Simulation summary

SnPt$_{2}$Ca$_{2}$ in C2/m, Ge atom occupying a Sn lattice site, site fraction 1/6 by rev-vdW-DF2 (remark: doubtful: it includes the strain energy of another functional's geometry) -> substitution energy -0.17 eV